DFT (r2SCAN) gives Sr2HgAs2 (Cmc21) a hole effective mass (harmonic mean over directions) of 0.209 m₀ and a maximum zone-centre vibrational frequency of the computational cell of 171.1 cm^-1.